Calculated properties

Compound	Space group	Case	Functional	Remark	Result
wurtzite Al0.75Sc0.25N with La on 8.33% of the cation sites	-	(0001) film at +3% biaxial strain, one quasi-random Al32Sc12La4N48 cell	r2SCAN meta-GGA	the same calculation in r2SCAN+rVV10 missed its lab check	high-frequency dielectric constant perpendicular to the c axis 5.30; electronic dielectric constant along [0001] 5.47
the gas-phase dissociative ionization e⁻ + AlH(OEt) → AlH⁺ + OEt + 2 e⁻	-	-	PBE0-D3(BJ)//ωB97X-D3(BJ)	not checked against measurements; a structure keeps a stray imaginary mode	0 K thermochemical threshold energy 11.49 eV
Ir_Si in NiSi(111) (Ni/Si-terminated, site depth 2.5 Å)	-	axes b < a < c, Ir relaxes off the site	r2SCAN+rVV10 on rescaled rev-vdW-DF2 geometries	the same calculation in rev-vdW-DF2 missed its lab check on pure metals; a whole plane shifted sideways, so it may depend on the slab's size	substitutional energy of Ir at the Si site (μ_Ir and μ_Si from the pure solids) 1.43 eV; energy change on moving the impurity to this site from an equivalent site 4.9 Å below the surface -0.74 eV
the aqueous cleavage of the Si-O bond of Si(OSiH3)2(CH3)-OSiH3 (a cluster model of a low-k organosilicate) by two HF	-	3 further explicit waters, etchant at 1 mol/L, its parts already together, direct path with no adduct	ωB97M-V/SMD//B3LYP-D4	this method missed its lab check	ΔE‡_elec(gas) contribution to ΔG‡ (25 °C) 48.2 kJ/mol; implicit solvation term in ΔG‡ (25 °C) -39.2 kJ/mol; ZPE contribution to ΔG‡ at 25 °C 3.0 kJ/mol; thermal enthalpy component of the free energy barrier at 25 °C -4.2 kJ/mol; entropic contribution (−TΔS‡) to the Gibbs free energy of activation at 25 °C 67.6 kJ/mol
IrAl	Pm-3m	free-standing 1.48 nm thick (110) film, 7 atomic layers, 300 K, current along [1-10]	PBEsol + non-self-consistent spin-orbit coupling on rescaled r2SCAN geometries	not checked against measurements	Sharvin conductance per unit width with E_F shifted by -0.2 eV 6.04 G₀/nm; Sharvin conductance per unit width with E_F shifted by -0.1 eV 5.82 G₀/nm; Sharvin conductance per unit width with E_F shifted by +0.1 eV 4.96 G₀/nm; Sharvin conductance per unit width with E_F shifted by +0.2 eV 5.05 G₀/nm
gaseous IrO4⁻	-	triplet, anion of: iridium tetroxide	ωB97M-V//ωB97X-D3(BJ)	the singlet is spin-contaminated, so the true gap is probably about twice this	singlet–triplet splitting ΔE_ST (singlet minus triplet, no ZPE) 0.20 eV
gas-phase dissociative electron attachment e⁻ + AlMe2(OEt) → AlMe(OEt) + CH3⁻	-	-	ωB97M-V//ωB97X-D3(BJ)	not checked against measurements	0 K thermochemical threshold energy 3.57 eV
amorphous oxide with a metal composition of In:Ga:Zn = 1:3:2	-	In atom (neighbours O at 2.12, 2.12, 2.14, 2.15, 2.17 and 2.36 Å; nearest metal Zn at 3.13 Å), defect-free, quenched sample 2	HSE06 ΔSCF on r2SCAN geometries	not checked against measurements; a learned potential made the glass	ΔE_B(In 3d) with respect to the pristine-film In average -0.42 eV
reaction Al(N(CH3)2)(acac)* → Al(N(CH3)2)* + acac* on Al-terminated RuAl(100)	-	acac: acetylacetonate	harmonic transition-state theory on r2SCAN+rVV10//rev-vdW-DF2	the same calculation in rev-vdW-DF2 missed its lab check on barriers	log10 of the forward rate coefficient in s⁻¹ at 200 °C -10.1; log10 of the forward rate coefficient in s⁻¹ at 300 °C -6.0; log10 of the forward rate coefficient in s⁻¹ at 400 °C -3.0; 300 °C reverse rate constant per site at unit coverages, log10(k/s⁻¹) 9.9
AlH(CH3)2* + Ti(CH3)Cl3* ⟶ AlH(CH3)2Cl* + Ti(CH3)Cl2* step at the Al-terminated γ-TiAl (110) slab	-	-	r2SCAN+rVV10//rev-vdW-DF2	this method puts whole depositions too far uphill; a bond is so stretched that an adsorbate may be little more than its pieces; the energy of spin polarization is rev-vdW-DF2's; the slab's lower magnetic state isn't used	ΔE_rxn (species adsorbed separately) 0.34 eV
the reaction SiH3N(CH3)2* → SiH2N(CH3)2* + H* on Si-terminated C54-TiSi2(111)	-	-	optB88-vdW//rev-vdW-DF2	not checked against measurements	ΔE_rxn (species adsorbed separately) -0.51 eV
4H-silicon carbide	-	fluorine–vacancy complex (F_C–V_Si), on the hexagonal site of Si and the quasi-cubic site of C, net spin 1 μB at charge -2 and 0 μB at charge -3, in a metastable form at charge -3	HISS + one-dimensional multiphonon theory with HSE06 coupling	such values missed their lab check badly, and real capture can be far faster	electron capture cross section by direct multiphonon emission at 300 K for the defect in charge state -2 1.4e-20 cm²
rhodium aluminide (RhAl)	Pm-3m	aluminum self-interstitial	RPBE + dilute-defect thermodynamics	not checked against measurements; a host atom left its site as it relaxed; may not be converged with the cell's size	effective defect formation energy in the stoichiometric compound at low temperature 7.33 eV
polar orthorhombic (Pca21) HfO2 with Ca on 3.12% of the cation sites and compensating vacancies on 1.56% of the O sites	-	clamped to the polar phase's (111) plane at +2% biaxial strain, in its own lowest orientation, one quasi-random Hf31CaO63 cell	r2SCAN+rVV10	-	effective coordination of Ca atoms 6.0; mean bond distance of Ca to its bonded neighbours 2.313 angstrom; effective coordination of Hf atoms 6.6; mean bond distance of Hf to its bonded neighbours 2.137 angstrom; effective coordination of O atoms 3.4; mean bond distance of O to its bonded neighbours 2.140 angstrom
sphalerite-type AlN with Mg and Ta occupying 4.17% and 2.08% of the cation sublattice, respectively	-	stress-free, one quasi-random Al45Mg2TaN48 cell	DFT-LDA	not checked against measurements	energy relative to the wurtzite phase 59.2 meV per formula unit
O vacancy with added F near the amorphous Al2O3/amorphous SiO2 interface	-	0.6 Å into the amorphous Al2O3 from interface 1	HISS	one site in one model; a lower structure may be missing; includes a wider rearrangement of the stack; an unsure charge correction; not checked against measurements	reaction energy for defect passivation using F2 molecules as source or sink of atoms, Fermi level at the middle of the amorphous Al2O3 band gap (exothermic negative) -6.36 eV; reaction energy of passivation by HF with release of 1/2 H2, Fermi level at midgap of amorphous Al2O3 (negative = exothermic) -3.32 eV
HI on W(110)	-	-	rev-vdW-DF2	-	ΔE_ZPE upon adsorption 0.02 eV; sum of net atomic Bader charges over the adsorbate -0.06 e; ΔΦ upon adsorption (1 adsorbate per 1.14 nm²) -0.52 eV; largest harmonic frequency of the adsorbed species 1570 cm^-1
amorphous InGaZnO4 surface at a coverage of 6.9 OH per nm²	-	C atom (bonded to 3 H and C; one of 3 alike) of intact adsorbed GaEt3, coverage 0.86 per nm²	r2SCAN+rVV10	one small patch, and a learned potential made the glass; the surface is metastable, as it has a lower form	minimum C–H bond length 1.09 angstrom; d_max(C–H) 1.10 angstrom; bonded C–C distance 1.53 angstrom; perpendicular height above the outermost heavy atom of the adsorbate-free substrate 2.2 angstrom
reaction AlI* → Al* + I* on Al/Ni-terminated NiAl(110) precovered with 3.2 I per nm²	-	0.94 nm² cell	harmonic transition-state theory on r2SCAN+rVV10//rev-vdW-DF2	the same calculation in rev-vdW-DF2 missed its lab check on clean surfaces' barriers; the barrier may be too high, as the path starts above the reactants' lowest state; an earlier saddle may be higher	log10 of the forward rate coefficient in s⁻¹ at 200 °C -4.2; log10 of the forward rate coefficient in s⁻¹ at 300 °C -1.2; log10 of the forward rate coefficient in s⁻¹ at 400 °C 0.9; 300 °C reverse rate constant per site at unit coverages, log10(k/s⁻¹) 4.1
a-Al2O3 with a surface OH coverage of 7.2 per nm²	-	reaction O-H* + Si(nPr)Cl3 → O-Si(nPr)Cl2* + HCl (Si(nPr)Cl3 = trichloro(propyl)silane), 1.11 nm² cell	HSE06-D3(BJ)//r2SCAN+rVV10	r2SCAN+rVV10 missed its lab check on barriers; includes a surface proton's move; one patch of a glass that a learned potential made; other bonds change too; the slab has a lower form	barrier height measured from the adsorbed state 0.18 eV
bare wurtzite ZnO(10-10)	-	ordered monolayer of the phosphonic acid C7H9O3P (R-PO(OH)2 → RPO3H* + H*, R = benzyl, H* on a surface anion), 2.98 molecules per nm², 1 per cell	r2SCAN+rVV10 on rev-vdW-DF2 geometries	not checked against measurements	average reaction energy per adsorbate (uncoated surface and gas as reference, negative = favourable) -3.98 eV
rhodium (Rh)	Fm-3m	free-standing 0.66 nm thick (111) film, 3 atomic layers	PBEsol on rescaled r2SCAN geometries	not checked against measurements	per-atom excess energy E_exc vs. bulk (0 K) 0.618 eV atom⁻¹; effective surface energy γ_eff at 0 K (excess energy per nominal area) 2.40 J/m²
O atom at the [1-210]-axis symmetric tilt grain boundary on the (10-11) plane of hcp Ru	-	one solute atom per 0.66 nm²	RPBE	only its sign in r2SCAN was checked against measurements	Rice-Wang ΔW_sep per solute, most favorable free-surface site on either side of the fracture (< 0 embrittling) -3.47 eV
O-deficient orthorhombic Pca2_1 ZrO2 with uncompensated vacancies on 3.12% of the O sites	-	(001) film at -2% biaxial strain, Zr32O62 cell, single domain, axis 1 the long one and 3 along the polarization as counted from fluorite	r2SCAN+rVV10	not checked against measurements	elastic stiffness constant C44 90 GPa; elastic stiffness constant C55 100 GPa; elastic stiffness constant C66 145 GPa
F dopant on the O site at the 180° (010) domain wall in orthorhombic Pca2_1 HfO2	-	with the tetragonal pattern kept and the polar layers in register, charge +1, defect at (0.25, 0.75, 0.25) of the non-polar parent's cell, 3-fold O site, one defect per 53 Å² of wall, wall moving with oxygen staying in its cation tetrahedron	PBEsol on r2SCAN+rVV10 geometries	not checked against measurements; uncorrected for its images' field, which can attract the wall	domain-wall step barrier through the defect, easier direction 0.277 eV; barrier to the wall stepping through the defect in the less favorable direction 0.277 eV; highest overall energy barrier for domain-wall motion past the defect in the easier direction 0.285 eV; E_a for domain-wall motion past the defect (overall, hard direction) 0.289 eV
an N dangling bond (backed by two Ga and one Al) near the interface of Si3N4 on the polar faces of Al0.25Ga0.75N	-	1.1 Å into the Al0.25Ga0.75N from interface 2, the N face, (000-1), of Al0.25Ga0.75N against Si3N4	HSE06 hybrid DFT	one site in one model; this method failed its lab check on Si and SiC	thermodynamic charge transition level ε(0/-1) referenced to the Al0.25Ga0.75N valence band maximum 1.52 eV; E_CBM(Al0.25Ga0.75N) − ε(0/-1) 2.20 eV; ε(0/-1) − E_VBM, a-Si3N4 1.04 eV; E_C − E_t (0/-1, a-Si3N4) 3.40 eV
the reaction Hf(N(CH3)2)2* + H* → Hf(N(CH3)2)* + HN(CH3)2* on Si-terminated HfSi(210) (axes b < c < a)	-	-	harmonic transition-state theory on r2SCAN+rVV10//rev-vdW-DF2	the same calculation in rev-vdW-DF2 missed its lab check on barriers; a lower minimum lies just before the saddle; no saddle was found on the path	log10 k_fwd (s⁻¹ per site, unit coverages) at 200 °C -2.9; log10 k_fwd (s⁻¹ per site, unit coverages) at 300 °C 0.0; log10 k_fwd (s⁻¹ per site, unit coverages) at 400 °C 2.1
Ti substituted at the W position in non-crystalline WN	-	mean over sites	RPBE on r2SCAN geometries	not checked against measurements; a learned potential made the glass	formation energy of the substitutional atom, bulk Ti and W references -2.37 eV
isolated neutral Ca–Ba diatomic system	-	lowest electronic state found, spin-unrestricted	scalar-relativistic r2SCAN	spin-contaminated, so the true ground state's may differ	N↑ − N↓ at 2.8 Å separation 2; N↑ − N↓ at 3 Å separation 2; N↑ − N↓ at 3.25 Å separation 2
amorphous Si3N4 film surface with NH2 and NH site densities of 4.3 and 4.3 nm⁻², respectively	-	reaction N-H* + Ru(PhEt)(Et-chd) → N-Ru(Et-chd)(PhEt·H)* (Ru(PhEt)(Et-chd) = (1-ethyl-1,4-cyclohexadiene)(ethylbenzene)ruthenium) at a full inhibitor layer of acetic acid (bound by AcOH + NH2* → C2H3O2* + NH3; 4.3 per nm²), 1.16 nm² cell	r2SCAN+rVV10	one patch of a glass that a learned potential made; the slab has a lower form	Bader atomic charge of the N atom taking part in the reaction, at the transition state -2.06 e; Bader atomic charge of the H atom taking part in the reaction, at the transition state -0.04 e; Bader atomic charge of the Ru atom taking part in the reaction, at the transition state 0.84 e; Bader atomic charge of the C atom taking part in the reaction, at the transition state -0.08 e
Ga-Zn-O in the amorphous phase (Ga:Zn at. ratio 2:1)	-	O atom (bonded to 2 Ga and 1 Zn; 3.01 Å from the defect) at an O vacancy (charge 0; the missing O was bonded to 3 Ga; nearest metals Ga at 1.6 Å, Ga at 1.7 Å, Ga at 2.4 Å, Ga at 2.8 Å and Zn at 3.1 Å)	r2SCAN meta-GGA	such values missed their lab check; a learned potential made the glass; includes a lasting rearrangement of the glass	¹⁷O QCC (C_Q) 5.14 MHz; EFG asymmetry parameter η 0.27
gaseous Mo(iPr)F5⁻	-	doublet, anion of: pentafluoro(isopropyl)molybdenum	ωB97X-D3(BJ)	-	∠(F–Mo–F)_max 174 deg